Simulation summary

In on Ta's site in amorphous Ta40W35Si25 (mean over sites) was studied in r2SCAN (remark: not checked against measurements; a learned potential made the glass; only 2 sites gave a value), where its substitution energy (against bulk In and bulk Ta) equals 1.96 eV.
One H2 molecule in glassy CaMgSi₂O₆ (at one cell's bottleneck, in a ring of 2 Mg, 3 Si and 5 O atoms, centred 2.01 Å from the nearest atom of the undisturbed glass, closest contact H to O 2.16 Å, at the transition state) was studied in r²SCAN+rVV10 (remark: a learned potential made the glass; one of the path's saddles is unconfirmed, so the barrier may be too low), where its Bader charge of the molecule equals -0.03 e, its bond length in the molecule equals 0.738 Å, its largest displacement of an atom of the glass equals 0.32 Å and its strain energy of the glass equals 0.24 eV.
F_i in a-Ga-Zn-O (Ga:Zn = 1:1) (mean over 4 sites with 2 Zn around the defect's anion, Fermi level at the conduction band minimum, against ½F2) was studied in HSE06 (remark: a learned potential made the glass; not checked against measurements), where its formation energy (charge -1) equals -3.72 eV.
interstitial O near the a-HfO₂/a-In₃GaZn₂O₈ interface (at a depth of 5.1 Å in amorphous HfO₂ from interface 1, bonded to 2 Hf + 1 O for q = 0 and to 3 Hf for q = -2) was studied in HSE06 (remark: one site in one model; a metastable level; includes a wider rearrangement of the stack; this method missed its lab check), where its transition level above valence band of amorphous HfO2 (-1/-2) equals 1.40 eV and its transition level below conduction band of amorphous HfO2 (-1/-2) equals 4.15 eV.
Within harmonic transition-state theory on RPBE//rev-vdW-DF2, the reaction Zr(CH3O)(MeCp)(CH3)* → Zr(CH3O)(MeCp)* + CH3* on Si-terminated ZrSi2(021) (axes c < a < b) (remark: DFT didn't follow the whole path) is found to have a log10 of the forward rate constant in s⁻¹ (200 °C) of 9.2, a log10 of the forward rate constant in s⁻¹ (300 °C) of 9.7, a log10 of the forward rate constant in s⁻¹ (400 °C) of 10.1 and a log10 of the backward rate constant in s⁻¹ (300 °C, per site at unit coverages) of -0.4.
Within HISS, a C atom occupying a Si lattice site in β-trisilicon tetranitride (total magnetization (μB): 0 for q = 0, 1 for q = -1) (remark: one charge is never the lowest (negative U); such values missed their lab check) is found to have a relaxation energy (charge 0, from the geometry of charge -1) of 1.81 eV, a Huang Rhys factor (charge 0, from the geometry of charge -1) of 22, an effective phonon energy (charge 0, along the 0/-1 configuration coordinate) of 78 meV, a relaxation energy (charge -1, from the geometry of charge 0) of 2.04 eV, a Huang Rhys factor (charge -1, from the geometry of charge 0) of 43 and an effective phonon energy (charge -1, along the 0/-1 configuration coordinate) of 44 meV.
A Ga–Ta defect pair (Ga_Hf–Ta_Hf) in hafnium zirconate (space group Pc, no. 7) (polar orthorhombic phase, Hf and Zr in alternate (001) planes, charge +1, spin 1/2, about C1 symmetry, nucleus: Hf with 7 O at 2.03 to 2.37 Å, 2.37 Å from the atom with the most spin) was studied in r²SCAN on HSE06 geometries (remark: a lower, rearranged state exists; the isotropic part lacks core polarization), where its isotropic ¹⁷⁷Hf hyperfine coupling a equals -12.0 MHz and its axial ¹⁷⁷Hf hyperfine coupling b (A∥ = a + 2b) equals 0.35 MHz.
Al-site-doped AlSb (F-43m) with 2.7×10²⁰ Cd atoms per cm³ (1.56% of that sublattice) (neutral dopant repeated periodically, cell clamped at the dopant-free r2SCAN+rVV10 lattice, SO coupling ignored) was studied in r2SCAN (remark: not checked against measurements), where its band velocity relative to the undoped band's (corrected for the array's band folding, at the Fermi surface) equals 0.93, its spectral weight kept by the unfolded band (at the Fermi surface) equals 82 %, its share of the band on Cd (at the Fermi surface) equals 2.5 % and its share of the band on the replaced atom before doping (at the Fermi surface) equals 0.2 %.
A Zn atom (bonded to 3 O; to 4 O without the defect; 2.51 Å from the defect) at interstitial H (charge -1; as a hydroxyl; nearest metals Zn at 2.4 Å, Zn at 2.4 Å, Zn at 2.5 Å, In at 2.5 Å and In at 3.1 Å) in amorphous In-Zn oxide (In:Zn = 5:1) was studied in r2SCAN (remark: such values missed their lab check; a learned potential made the glass; metals trap two of the electrons, and in HSE06 such forms are almost never as stable as charge +1; includes a lasting rearrangement of the glass; the sign means little, as η is near 1), where its quadrupole coupling C_Q of ⁶⁷Zn equals 14.9 MHz and its field-gradient asymmetry η equals 0.90.
Li diffusing by the vacancy mechanism in elemental tantalum (space group Im3̄m, no. 229) (substitutional on the Ta site, paired with V_Ta) was studied in PBEsol on r²SCAN geometries (remark: not checked against measurements), where its migration barrier (in all three dimensions) equals 0.83 eV, its top of the highest hop in which the guest moves (above the lowest guest-vacancy pair) equals 0.34 eV and its solute-vacancy binding energy (positive if they attract) equals 0.25 eV.
Within RPBE//rev-vdW-DF2, the reaction SiF3N(CH3)2* → N(CH3)2* + SiF3* on Co/Si-terminated CoSi2(110) (remark: a lower path, on which other bonds change too, may exist) is found to have an energy of the transition state relative to the gas-phase reactant of 1.33 eV.
Within ωB97M-V/SMD//B3LYP-D4, the GeF₃-NH₂ + H₃PO₄ reaction in water (Ge–N cleavage, cluster model of an oxidized Ge nitride surface) (1 M etchant, 3 more waters treated explicitly, associative channel) (remark: this method missed its lab check) is found to have an electronic energy of the product complex relative to the separated reactants of -152.5 kJ/mol.